DFT results

| Compound | System | Method | Remark | Segregation energy from the film's middle (negative if favorable) [eV per Si] |
|---|---|---|---|---|
| freestanding Hf₀.₅Zr₀.₅O₂ membrane with (101) faces and 6 cation layers, derived from the tetragonal P42/nmc polymorph | indexed on a 3.6 × 3.6 × 5.2 Å cell, Hf and Zr in alternate planes, with 2 H2O taken up on each face, doped with 1 Si for Hf per 45 Å² cell, dopants in the second cation layer at the face with the higher vacuum level before doping | LDA on r2SCAN+rVV10 geometries | the same calculation in r2SCAN+rVV10 missed its lab check | -0.275 |
| substrate-free ZrO₂ film with a thickness of 6 cation layers, cut parallel to the (111) plane of the polar Pca21 crystal | polar axis c, with 1 × (OH⁻ added on the positive face and H⁺ added on the negative face), doped with 1 Si for Zr per 46 Å² cell, dopants in the outermost cation layer at the polarization's negative face | one-shot HSE06 on r2SCAN+rVV10 orbitals and geometries | the same calculation in r2SCAN+rVV10 missed its lab check; includes a lasting rearrangement of the host | -1.413 |